Simulation summary

We ran PBE on W2MoS5Se (Cm, no. 8) and found that its average electron effective mass is 0.65 mₑ.
When YLuTa2O8 (P2, no. 3) is calculated with r2SCAN, the average electron effective mass is 2.11 mₑ.
We ran LDA on a 2D form of ordered WS1.5Se0.5 (P2/m, no. 10) (1-layer) (remark: doubtful) and found that its average electron effective mass is 0.43 mₑ.
We ran PBE on La3NbO7 (Cmcm) (remark: doubtful) and found that its average electron effective mass is 1.48 mₑ.
We ran mBJ on ordered HfSn0.5Si0.25Ge0.25O4 (P-4m2, no. 115) and found that its average electron effective mass is 0.60 mₑ.
We ran PBE on ordered Mg0.8Zn0.2O (I4/m, no. 87) and found that its average electron effective mass is 0.32 mₑ.
We ran LDA on ordered Zn0.5Cd0.5Al2O4 (F-43m, no. 216) and found that its average electron effective mass is 0.34 mₑ.
We ran PBEsol on Cd4Zn2TeS5 (C2, no. 5) and found that its average electron effective mass is 0.11 mₑ.